First-principles data

Within r²SCAN shifted to the HSE06 gap, PuSc2Na3Se6 in #12 is found to have a long-wavelength refractive index of 2.33, a high-frequency dielectric constant ε∞ of 5.44, a real part of the complex refractive index at 589 nm of 2.47, a zero-frequency electronic birefringence Δn(0) of 0.206, a birefringence at 589 nm of 0.282 and an optical absorption edge at 1 μm⁻¹ (direct transitions only) of 2.65 eV.